1. Cd2In3Sn3O12 (R3), no spin: DFT-r2SCAN computed energy gap 0.0 eV
2. Li$_4$TeO$_5$ (P-1): DD-r2SCANH with spin-orbit coupling computed energy gap 6.7 eV